DFT results

ScRhNi4 in F-43m, neutral missing Rh atom (VRh), 24 atoms per supercell, pure elements as reference by r²SCAN -> formation enthalpy 1.8 eV
TaW3Mo3N7 in Cm, neutral W vacancy (site 2 of 3), 42-atom cell, from the pure elements by r²SCAN -> formation enthalpy -1.8 eV